The (010) facet of Sc₃SiSe₂ (C2/c) (17.2 Å thick film) was studied in r2SCAN meta-GGA, where its E_surf equals 1.6 J m⁻².
Within HSE06 hybrid DFT, RbNaTeBr₆ (P312) is found to have a calculated largest Eg near the Fermi energy of 3.357 eV and a calculated gap between the highest occupied and lowest unoccupied levels of 3.357 eV.
Co₃Cu₂Al₂ (R3m) was studied in EAM (force field), where its min. optical phonon freq. at Γ (imag. as negative) equals 46.74 1/cm.
Within DFT-LDA, copper gallium oxide (Pna2₁) is found to have a calculated gap between the highest occupied and lowest unoccupied levels of 0.167 eV.
Sc₆IrAs₂ (P-62m) was studied in DFT (PBEsol) (remark: without LO-TO splitting), where its top zone-centre optical mode equals 292 1/cm.
Ni_Al in YScPt₄Al₂ (P-6m2) (substitution level 1/8) was studied in r2SCAN meta-GGA (remark: doubtful), where its substitution energy equals 2.0 eV.
Neutral V_Pt (site 1 of 3) in Pt₅Cu (Cmmm) (36-atom cell, Pt-rich growth conditions) was studied in MS-PBEl (remark: doubtful: it includes the strain energy of another functional's geometry), where its defect formation enthalpy ΔHf equals 1.7 eV.
Within r2SCAN meta-GGA, Zr₃AlC₂ MAX phase is found to have a DOS near EF (about ±0.4 eV) of 0.268 states/eV per atom.